First-principles data

SiH2CH3 on the Si-terminated tetragonal MoSi2(112) surface at an initial F coverage of 16.9 atoms/nm², slab area 1.24 × 10⁻¹⁴ cm² per cell by RPBE//rev-vdW-DF2 (remark: the same calculation in rev-vdW-DF2 missed its lab check on clean surfaces; the surface itself rearranges; the layer rearranges into a higher form than its reference, and a lower one may exist; an adsorbed state may be short-lived; the layer has a lower arrangement that the search missed; may include a further rebuilding of the surface) => formation energy referenced to gas-phase CH4, SiH4 and H2 1.58 eV, ΔΔE_ads vs. clean surface (positive = weaker binding) 1.74 eV
CH2CH2OH adsorbed on the (0001) surface of ruthenium precovered with 1.3 hfac per nm², 1.59 nm² cell, hfac: hexafluoroacetylacetonate by RPBE//rev-vdW-DF2 (remark: the same calculation in rev-vdW-DF2 missed its lab check on clean surfaces) => formation energy referenced to gas-phase CH4, H2O and H2 2.29 eV
CH2CN on Ni/Si-terminated NiSi(111) with 2.6 preadsorbed Ni atoms/nm², slab area 1.16 × 10⁻¹⁴ cm² per cell by rev-vdW-DF2 (remark: this method missed its lab check on clean surfaces) => formation energy referenced to gas-phase CH4, NH3 and H2 2.53 eV, ΔΔE_ads vs. clean surface (positive = weaker binding) 0.53 eV
interstitial oxygen near the 4H-SiC(1-100)/SiO2 interface, 0.1 Å into amorphous SiO2 from interface 2, bonded to 3 Si at charge +2 and to 2 Si at charge -2, E_F at the VBM of 4H-SiC, relative to O2 molecules by HSE (remark: one site in one model; its rebonding leaves an atom further out short of a bond; its depth differs with its charge; not checked against measurements) => E_f (q = -2) 4.91 eV
Rh(CH2CHCH2)(CH2CHCH) adsorbed on Al/Rh-terminated RhAl(110) precovered with 3.0 I per nm², 1.01 nm² cell by RPBE//rev-vdW-DF2 (remark: the same calculation in rev-vdW-DF2 missed its lab check on clean surfaces) => formation energy (reference species: Rh(s), CH4(g), H2(g)) 7.60 eV, ΔΔE_ads vs. clean surface (positive = weaker binding) 0.67 eV
NH2* on Al-terminated Ni2Al3(10-11) by optB88-vdW//rev-vdW-DF2 (remark: the same calculation in rev-vdW-DF2 missed its lab check) => ΔE_f [NH3(g)/H2(g) reference] -1.70 eV
Rh(CH2CHCH2)2(CH2CHCH) adsorbate on Rh(100) by r²SCAN+rVV10//rev-vdW-DF2 (remark: the same calculation in rev-vdW-DF2 missed its lab check; a bond is so stretched that an adsorbate may be little more than its pieces; some starts fell apart, so it may be short-lived) => formation energy (reference species: Rh(s), CH4(g), H2(g)) 6.58 eV
CCCHCHCO adsorbed on Ir(100) by optB88-vdW//rev-vdW-DF2 (remark: the same calculation in rev-vdW-DF2 missed its lab check) => formation energy referenced to gas-phase CH4, H2O and H2 5.08 eV
ring fragment cyclo[C(CHCH2)CCHCHCH] adsorbed on the Al-terminated NiAl(100) facet by rev-vdW-DF2 (remark: this method missed its lab check) => ΔE_f [CH4(g)/H2(g) reference] 5.89 eV
interstitial H near the orthorhombic HfO2(100)/amorphous Al2O3 interface, 3.5 Å into the amorphous Al2O3 from interface 1, bonded to 1 O at charge +1, bonded to 2 Al at charge -1, Fermi level at the VBM of orthorhombic HfO2, against H2 molecules by r²SCAN (remark: one site in one model; not checked against measurements) => E_f (q = 0) 2.42 eV, E_f (q = -1) 4.19 eV
interstitial nitrogen near the interface of SiO2 on Si3N4, 1.1 Å into the amorphous SiO2 from interface 2, bonded to 1 N + 1 Si at charge +1, bonded to 3 Si at charge -3, Fermi level at the VBM of amorphous Si3N4, against N2 molecules by HSE (remark: one site in one model; its depth differs with its charge; not checked against measurements) => E_f (q = +1) 2.76 eV
interstitial-type O defect near the boundary of non-crystalline HfO2 on non-crystalline InGaZnO4, 0.7 Å into the amorphous InGaZnO4 from interface 2, bonded to 1 Hf + 1 In + 1 O at charge +1, bonded to 2 Hf + 1 In at charge -2, Fermi level at the VBM of amorphous InGaZnO4, against O2 molecules by r²SCAN (remark: one site in one model; not checked against measurements) => E_f (q = +1) -0.65 eV, E_f (q = 0) 0.07 eV, E_f (q = -1) 1.84 eV
interstitial H near the interface of SiO2 on relaxed Si0.75Ge0.25(001), 8.6 Å into the Si0.75Ge0.25 from interface 1, bonded to 2 Si at charge +1, bonded to 1 Si at charge -1, Fermi level at the VBM of Si0.75Ge0.25, against H2 molecules by r²SCAN (remark: one site in one model; not checked against measurements) => E_f (q = +1) 1.17 eV, E_f (q = 0) 1.64 eV
SiHCl2 surface species on the silicon termination of C54-TiSi2(111) with CH3 preadsorbed at an areal density of 10.3 nm⁻², slab area 1.36 × 10⁻¹⁴ cm² per cell by rev-vdW-DF2 (remark: this method missed its lab check on clean surfaces; the surface itself rearranges; includes a transfer of charge that depends on the cell, and is probably overstated; the layer has a lower arrangement that the search missed; may include a further rebuilding of the surface) => formation energy referenced to gas-phase HCl, SiH4 and H2 -0.70 eV
chlorine interstitial in low-density a-InGaZnO4 with a density of 5.53 g cm⁻³, relative to ½Cl2 with E_F at the conduction band minimum, for a site whose q = -1 configuration is chloride, Cl bridging two Zn atoms at 2.23 and 2.44 Å by r²SCAN (remark: a learned potential made the glass; not checked against measurements; one site in one model) => E_f (q = -1) -1.62 eV
atomic H adsorbed on Al/Co-terminated CoAl(110) precovered with 17.6 Co per nm², 0.91 nm² cell by rev-vdW-DF2 (remark: this method missed its lab check on clean surfaces) => formation energy referenced to gas-phase H2 -0.64 eV, ΔΔE_ads vs. clean surface (positive = weaker binding) 0.09 eV
an O vacancy in amorphous In-Ga-Mg oxide (In:Ga:Mg = 1:1:1), mean over sites, Fermi level at the conduction band minimum, against ½O2 by r²SCAN (remark: a learned potential made the glass; not checked against measurements; at some sites another trap is over 1 eV lower) => E_f (q = 0) 3.89 eV
SiH3 adsorbed on Mo(321) with an Br precoverage of 6.3 nm⁻², slab area 1.11 × 10⁻¹⁴ cm² per cell by rev-vdW-DF2 (remark: this method missed its lab check on clean surfaces; the layer rearranges into a higher form than its reference, and a lower one may exist) => ΔE_f [SiH4(g)/H2(g) reference] -1.60 eV, ΔΔE_ads vs. clean surface (positive = weaker binding) 0.83 eV
interstitial Cl in amorphous In-Ga-Zn oxide (In:Ga:Zn = 3:2:1), at a site where it rests at charge -1 as a chloride ion, with Cl bonded to In at 2.60 Å, In at 2.69 Å, Fermi level at the conduction band minimum, against ½Cl2 by DD-PBE0 (remark: a learned potential made the glass; not checked against measurements; one site in one model; includes a lasting rearrangement of the glass) => E_f (q = -1) -1.39 eV
tantalum on the hafnium site near the interface of a-HfO2 on a-InGaZn4O7, 0.8 Å into the amorphous HfO2 from interface 1, at a site bonded to 5 O, Fermi level at the VBM of amorphous InGaZn4O7, against bcc Ta and hcp Hf by HSE (remark: one site in one model; includes a wider rearrangement of the stack; a hybrid's energy for a metal is a doubtful reference; not checked against measurements) => E_f (q = +1) -1.94 eV
N on O's site near the interface of SiO2 on the polar faces of GaN, 2.3 Å into the amorphous SiO2 from interface 1, the Ga face, (0001), of GaN against SiO2, at a site bonded to 2 Si, Fermi level at the VBM of GaN, against N2 molecules and O2 molecules by HISS (remark: one site in one model; not checked against measurements) => E_f (q = +1) 4.64 eV, E_f (q = 0) 5.41 eV, E_f (q = -1) 8.12 eV
one incorporated water molecule, molecular or as an OH pair, in amorphous Ga-Zn-O with atomic ratio Ga:Zn = 1:2, at a site beside a void where it rests at charge 0 as two hydroxyls, with O bonded to Ga at 1.98 Å, Zn at 2.06 Å, Zn at 2.11 Å, and O bonded to Zn at 2.03 Å, Zn at 2.08 Å, Zn at 2.09 Å, Fermi level at the conduction band minimum, against water vapour by r²SCAN (remark: a learned potential made the glass; not checked against measurements, and a related check on crystals missed; without dispersion; one site in one model) => E_f (q = 0) -1.53 eV
SiH3SiH2 adsorbed on Si-terminated CoSi2(111) precovered with 0.7 iPr-dad per nm², 1.49 nm² cell, iPr-dad: 1,4-diisopropyl-1,4-diazabutadiene by rev-vdW-DF2 (remark: this method missed its lab check on clean surfaces) => ΔE_f [SiH4(g)/H2(g) reference] -1.08 eV
near-interface V_As in a pseudomorphic In0.5Al0.5As/In0.5Ga0.5As(001) heterostructure, 2.2 Å into the In0.5Al0.5As from interface 1, at a site bonded to 2 Al + 2 In, Fermi level at the VBM of In0.5Ga0.5As, against grey As by HISS (remark: one site in one model; the defect moves or rebonds away from this site; not converged with the cell's size; not checked against measurements) => E_f (q = -3) 7.61 eV
CCHCC adsorbed on Al/Cu-terminated θ-CuAl2(101) by r²SCAN+rVV10//rev-vdW-DF2 (remark: the same calculation in rev-vdW-DF2 missed its lab check) => ΔE_f [CH4(g)/H2(g) reference] 7.86 eV
oxygen vacancy near the Al2O3/Ge(001) interface, 0.6 Å into the amorphous Al2O3 from interface 2, the lower (001) face of Ge against Al2O3, at a site bonded to 1 Al + 2 Ge, Fermi level at the VBM of Ge, against O2 molecules by HSE (remark: one site in one model; not checked against measurements) => E_f (q = 0) 3.56 eV, E_f (q = -1) 5.08 eV
atomic H adsorbed on Si-terminated IrSi(011) (axes b < a < c) precovered with 19.1 Ir per nm², 1.57 nm² cell by optB88-vdW//rev-vdW-DF2 (remark: the same calculation in rev-vdW-DF2 missed its lab check on clean surfaces) => formation energy referenced to gas-phase H2 -0.72 eV, ΔΔE_ads vs. clean surface (positive = weaker binding) -0.43 eV
adsorbed Hf(NH3)I4 on Hf/N-terminated HfN(100) by RPBE//rev-vdW-DF2 (remark: the same calculation in rev-vdW-DF2 missed its lab check) => formation energy taking Hf(s), HI(g), NH3(g) and H2(g) as the reference states -8.27 eV
CH on Si-precovered (17.7 nm⁻²), Si-terminated Mo3Si(110), slab area 1.35 × 10⁻¹⁴ cm² per cell by optB88-vdW//rev-vdW-DF2 (remark: the same calculation in rev-vdW-DF2 missed its lab check on clean surfaces; the surface itself rearranges; an adsorbed state may be short-lived; the search may have missed a lower arrangement of the layer) => ΔE_f [CH4(g)/H2(g) reference] 0.93 eV, ΔΔE_ads vs. clean surface (positive = weaker binding) -0.38 eV
oxygen vacancy near the a-La2O3/a-HfO2 interface, 2.3 Å inside amorphous La2O3 from interface 1, site with 4 bonds to La, E_F set at E_V of amorphous La2O3, exchange with O2 molecules by r²SCAN (remark: one site in one model; not checked against measurements) => E_f (q = -1) 9.50 eV
cyclic CH2CH2CHCHCH2CHCHCH adsorbed on the Pt(111) surface by RPBE//rev-vdW-DF2 (remark: the same calculation in rev-vdW-DF2 missed its lab check) => ΔE_f [CH4(g)/H2(g) reference] 9.32 eV
F on O's site in amorphous In-Ga-Zn oxide (In:Ga:Zn = 2:1:1), at an O site originally bonded to Ga at 1.86 Å, Ga at 1.88 Å, Zn at 2.10 Å, In at 2.14 Å, Fermi level at the conduction band minimum, against ½F2 and ½O2 by HSE06 (relaxed in HSE06) (remark: a learned potential made the glass; not checked against measurements; one site in one model; includes a lasting rearrangement of the glass) => E_f (q = +1) -0.26 eV